First-principles data

a Ga dangling bond (backed by three N) with added O near the interface of SiO2 on the polar faces of GaN, 0.6 Å into the GaN from interface 1, the Ga face, (0001), of GaN against SiO2 by HSE06 (remark: one site in one model; a lower structure may be missing; the passivant also bonds to other atoms; a nearby site is lower; a lower state of another sort isn't counted; this method missed its lab check) → (+1/-1) charge transition level above the VBM of GaN 0.97 eV
Si dangling bond (backed by three N) with P in place of the Si near the interface of Si3N4 on the polar faces of GaN, 1.0 Å into the amorphous Si3N4 from interface 2, the N face, (000-1), of GaN against Si3N4 by HISS (remark: one site in one model; the glass itself may hold the carrier; the same calculation in HSE06 missed its lab check) → (0/-1) charge transition level above the VBM of GaN 3.46 eV
a Ga vacancy near the interface of pseudomorphic Al0.5Ga0.5N on GaN(0001), 6.0 Å into the Al0.5Ga0.5N from interface 2, the N face, (000-1), of GaN against Al0.5Ga0.5N, at a site bonded to 4 N by HSE06 (remark: one site in one model; a metastable level; the defect moves or rebonds away from this site; a broken-symmetry spin state; this method missed its lab check) → (+2/+1) charge transition level above the VBM of GaN 0.17 eV, depth of the (+2/+1) level below the GaN conduction band minimum 3.05 eV, (+2/+1) charge transition level above the VBM of Al0.5Ga0.5N 0.63 eV, depth of the (+2/+1) level below the Al0.5Ga0.5N conduction band minimum 3.52 eV
a Ga vacancy near the interface of Al2O3 on GaN(0001), 0.8 Å into the GaN from interface 1, the Ga face, (0001), of GaN against Al2O3, at a site bonded to 3 N + 1 O by TASK (remark: one site in one model; the defect moves or rebonds away from this site; includes a wider rearrangement of the stack; not converged with the cell's size; the same calculation in HSE06 missed its lab check) → (+3/+2) charge transition level above the VBM of GaN 1.11 eV, (+2/-2) charge transition level above the VBM of GaN 1.19 eV
single nitrogen vacancy near the interface of fully strained Al0.25Ga0.75N on (0001)-oriented GaN, 1.6 Å into the Al0.25Ga0.75N from interface 2, the N face, (000-1), of GaN against Al0.25Ga0.75N, at a site bonded to 1 Al + 3 Ga by TASK (remark: one site in one model; one charge is only metastable; the same calculation in HSE06 missed its lab check) → (+3/+1) charge transition level above the VBM of GaN -0.09 eV, (+2/+1) charge transition level above the VBM of GaN -0.18 eV
Ga dangling bond (backed by three N) with added Cl near the interface of Al2SiO5 on GaN(0001), 0.8 Å into the GaN from interface 1, the Ga face, (0001), of GaN against Al2SiO5 by HISS (remark: one site in one model; a lower structure may be missing; the passivant also bonds to other atoms; includes a wider rearrangement of the stack; the same calculation in HSE06 missed its lab check) → (+2/0) charge transition level above the VBM of GaN 1.01 eV